Simulation summary

With DFT-PBEsol, we obtain for a (001) film of Ag2Cu3Al (about 13 Å thick (on the ordered crystal's own axes), with Co for the outermost Ag) a magnetic moment of 0.2 μB/atom.
With DFT-r2SCAN, we obtain for a (001) film of Pd4Ni (~9 Å thick ({100} of the parent cubic lattice), outermost Pd replaced by Pt) a magnetic moment of 0.5 μB/atom.
With PBEsol+SOC, we obtain for Co6BSi2 (space group P-62m) a magnetic moment of 0.5 μB/atom.
Calculations on a (110) film of Fe4IrAl5 (thickness of about 8 Å, with substitution of the outermost Al by Ga) with DFT-PBEsol yield a magnetic moment of 0.6 μB/atom.
With DFT (LDA), we obtain for a (0001) film of Rh2Co (~13 Å thick ({111} of the parent cubic lattice), outermost Rh replaced by Ru) a magnetic moment of 0.5 μB/atom.
With DFT-PBEsol, we obtain for LiCeCu2P2 (11-20) (space group P-3m1) (film thickness 7.9 Å) a magnetic moment of 0.2 μB/atom.
Calculations on Sr2NiO3Cl (1 0 0) (space group P4/nmm) (film thickness 5.7 Å) with DFT-r2SCAN yield a magnetic moment of 0.2 μB/atom.
Calculations on Fe2Pd6CuAg (space group Cm) with DFT-PBEsol yield a magnetic moment of 0.7 μB/atom.
Calculations on ScMnSi (space group P4/nmm) with r2SCAN+rVV10 yield a magnetic moment of 0.8 μB/atom.
With DFT-r2SCAN, we obtain for ThNpO2Se2 (space group Imma) a magnetic moment of 0.5 μB/atom.
Calculations on the (100) surface of HfFeGe (space group I4/mmm) (7.5 Å film) with DFT-r2SCAN yield a magnetic moment of 0.6 μB/atom.
Calculations on Ba2LaRhO6 (space group Fm-3m) with DFT-HSE06 yield a magnetic moment of 0.2 μB/atom.
Calculations on Fe6ZrGe4 (0001) (space group R-3m) (film thickness 19.7 Å) with r2SCAN+rVV10 (remark: not the ground state) yield a magnetic moment of 1.5 μB/atom.
With GAM, we obtain for Rb4TiVF10 (space group C2/m) a magnetic moment of 0.2 μB/atom.
Calculations on Ta5Co (1 0 0) (space group C2/m) (film thickness 4.8 Å) with DFT-HSE06 yield a magnetic moment of 0.5 μB/atom.
Calculations on a sheet of MnCo2Se6 (space group C2/m) (2-layer) with DFT (LDA) yield a magnetic moment of 0.3 μB/atom.
With HISS, we obtain for ScCoPt2 (space group P4/mmm) a magnetic moment of 0.5 μB/atom.
With DFT-HSE06, we obtain for NiPtO3 (11-20) (space group R-3) (film thickness 7.7 Å) (remark: not the ground state) a magnetic moment of 0.3 μB/atom.
With r2SCAN+rVV10, we obtain for CrIr (11-20) (space group P-6m2) (film thickness 4.0 Å) (remark: doubtful: the cells may be in different spin or electronic states, so their differences needn't come from the stated change) a magnetic moment of 2.0 μB/atom.
With PBEsol+SOC, we obtain for NdTeCl (space group P4/nmm) a magnetic moment of 1.0 μB/atom.
Calculations on Ti2MnS6 (space group C2/m) with r2SCAN+rVV10 yield a magnetic moment of 0.3 μB/atom.
With LDA+U, we obtain for BaMnWO6 (11-20) (space group P312) (film thickness 7.6 Å) a magnetic moment of 0.3 μB/atom.
Calculations on TiCo5 (space group Cmmm) with WC yield a magnetic moment of 0.9 μB/atom.
Calculations on EuCuAuGe2 (space group F222) with DFT-PBEsol yield a magnetic moment of 1.4 μB/atom.